Q: What does PBEsol give for Cd3Mg2Se3Te2 (R3m) (external pressure of 4 GPa)?
A: The atomic volume is 22 Å^3/atom.